Simulation summary

1. fluorinated wurtzite ZnO(10-10) (F coverage 11.9 nm⁻²), intact adsorbed aniline, coverage 0.75 per nm²: r²SCAN on r²SCAN+rVV10 geometries (remark: the surface is metastable, as it has a lower form; a bond of the surface opens) adsorbate-induced vacuum level shift relative to the adsorbate-free surface -1.28 eV
2. fluorinated anatase TiO2 (101) with 5.2 terminal F per nm² plus 5.2 bridging F per nm², intact adsorbed acetylacetone (enol), coverage 0.86 per nm²: r²SCAN on r²SCAN+rVV10 geometries (remark: a bond of the surface opens) adsorbate-induced vacuum level shift relative to the adsorbate-free surface -1.82 eV
3. α-cristobalite SiO2(101) with 4.9 single silanols per nm², adsorbed product of the step O-GeH3* + O3 → O-GeH2(OOOH)* (earlier: Ge2H6 binds at O-H and loses GeH3 as GeH4; GeH3 = germyl), coverage 0.61 per nm²: r²SCAN on r²SCAN+rVV10 geometries (remark: the product may have lower forms) adsorbate-induced vacuum level shift relative to the adsorbate-free surface 0.06 eV
4. clean (001)-oriented monoclinic HfO2 surface, intact adsorbed SiMe3(NMe2), coverage 0.95 per nm²: r²SCAN on r²SCAN+rVV10 geometries (remark: the surface is metastable, as it has a lower form; a bond of the surface opens) adsorbate-induced vacuum level shift relative to the adsorbate-free surface -1.16 eV
5. clean (010) surface of β-Ga2O3, intact adsorbed SiMe3Cl, coverage 0.73 per nm²: r²SCAN on r²SCAN+rVV10 geometries (remark: the surface is metastable, as it has a lower form; at best metastable, as a reacted form is lower) adsorbate-induced vacuum level shift relative to the adsorbate-free surface -1.16 eV
6. H-capped Ge(111) with H bonded 1:1 to the top-layer Ge atoms, adsorbed product of the step Ge-H* + SiMe3(NMe2) → Ge-SiMe3* + HNMe2, coverage 0.80 per nm²: r²SCAN on r²SCAN+rVV10 geometries (remark: the product may have lower forms) adsorbate-induced vacuum level shift relative to the adsorbate-free surface -0.36 eV
7. (0001) face of beta-Si3N4 bearing 6.0 NH2 and 6.0 NH species per square nanometre, adsorbed product of the step N-SiH2Cl* + N2H4 → N-SiH2(NHNH2)* + HCl (earlier: SiH2Cl2 binds at N-H and loses Cl as HCl), coverage 0.67 per nm²: r²SCAN on r²SCAN+rVV10 geometries (remark: the product may have lower forms) adsorbate-induced vacuum level shift relative to the adsorbate-free surface 0.33 eV
8. hydroxylated bixbyite In2O3(111), with 3.4 bridging OH per nm², adsorbed product of the step OH* + AcOH → OAc* + H2O, coverage 0.56 per nm²: r²SCAN on r²SCAN+rVV10 geometries (remark: the product may have lower forms) adsorbate-induced vacuum level shift relative to the adsorbate-free surface 0.04 eV
9. am-Al2O3 with a surface OH concentration of 7.2 per nm², intact adsorbed Si(OEt)4, coverage 0.45 per nm²: r²SCAN on r²SCAN+rVV10 geometries (remark: one small patch, and a learned potential made the glass; the surface is metastable, as it has a lower form) adsorbate-induced vacuum level shift relative to the adsorbate-free surface -0.61 eV
10. clean (10-10)-oriented GaN surface, reacted Si2H6 (split into H4Si2 (on N) and 2 × H (on Ga)), coverage 1.01 per nm²: r²SCAN on r²SCAN+rVV10 geometries (remark: other products may be lower) adsorbate-induced vacuum level shift relative to the adsorbate-free surface -0.21 eV
11. OH/H-terminated Si0.5Ge0.5(100) (OH on Si and H on Ge of each dimer, alternating sides along the row), reacted Hf(NMe2)4 (turned into C8H25HfN4 (with H from the slab, on O)), coverage 0.82 per nm²: r²SCAN on r²SCAN+rVV10 geometries (remark: one random arrangement of the alloy; other products may be lower) adsorbate-induced vacuum level shift relative to the adsorbate-free surface -0.32 eV
12. Si(111), with one CH3 on each top Si atom, reacted F2 (split into CH3F (with CH3 from the slab, with no bond to the surface) and F (on Si)), coverage 0.87 per nm²: r²SCAN on r²SCAN+rVV10 geometries (remark: other products may be lower) adsorbate-induced vacuum level shift relative to the adsorbate-free surface 0.11 eV
13. hydroxylated monoclinic ZrO2(-111) surface (4.5 bridging OH/nm²), reacted CF2 (split into CHFO (with OH from the slab, on Zr) and F (on Zr)), coverage 0.75 per nm²: r²SCAN on r²SCAN+rVV10 geometries (remark: other products may be lower) adsorbate-induced vacuum level shift relative to the adsorbate-free surface -0.39 eV